DFT results

When a sheet of Ga6Te4SeS is calculated with r2SCAN meta-GGA (remark: doubtful), the VBM depth below vacuum is 5.56 eV.
When a (010) film of TlF (about 9 Å thick, with Cs for the outermost Tl) is calculated with HSEsol, the VBM depth below vacuum is 4.92 eV.
We ran DFT (PBEsol) on the (1 0 0) face of tetragonal B$_5$N$_4$P in I$\bar{4}$ (12.1 Å thick film) and found that its VBM depth below vacuum is 5.51 eV.
When the (0001) face of trigonal cesium hexachlorocerate(IV) in P$\bar{3}$m1 (6.0 Å thick film) is calculated with DFT-LDA, the VBM depth below vacuum is 7.12 eV.
When the (0 0 1) face of GdFeO3-type bismuth manganite (5.4 Å thick film) is calculated with HSE06 hybrid DFT, the VBM depth below vacuum is 5.25 eV.
We ran DFT (PBEsol) on the (11$\bar{2}$0) face of hexagonal KCuTe in P$\bar{6}$m2 (19.7 Å thick film) and found that its VBM depth below vacuum is 3.59 eV.
We ran r2SCAN meta-GGA on a sheet of BiInTe3 in P21/m (1 layer) and found that its VBM depth below vacuum is 5.34 eV.
We ran DFT (PBEsol) on the (111) surface of Mg2RuH6 in Fm-3m (3.8 Å film) and found that its VBM depth below vacuum is 5.35 eV.
We ran HISS on the (1 0 0) face of orthorhombic K$_2$CuVSe$_4$ in Fddd (6.9 Å thick film) (remark: doubtful: the run may have ended in a false, metastable or unconverged electronic or spin state) and found that its VBM depth below vacuum is 4.90 eV.
We ran r2SCAN meta-GGA on the (11$\bar{2}$0) face of rhombohedral In$_2$Al$_3$P$_4$Sb in R3m (4.1 Å thick film) and found that its VBM depth below vacuum is 5.83 eV.
We ran DFT-LDA on the (0 0 1) face of monoclinic Pb$_2$HgS$_3$ in C2/m (12.0 Å thick film) and found that its VBM depth below vacuum is 4.74 eV.
We ran HSE06 hybrid DFT on the (100) surface of LiMgBN2 in I-4m2 (7.6 Å film) and found that its VBM depth below vacuum is 5.50 eV.